Computed values

| formula | space group | method | remark | formation energy [eV/atom] |
|---|---|---|---|---|
| MoReS₆ | P4/m, no. 83 | MACE-MPA-0 (machine-learned potential) | - | -0.06 |
| HfTi₃Si₄ | Pm, no. 6 | LAK | doubtful: it includes the strain energy of another functional's geometry | -0.71 |
| Ge2ZrTiO6 | P4/mmm | PBE | - | -2.02 |
| ZrSnSe₄ | P-4m2, no. 115 | PBEsol | - | -0.66 |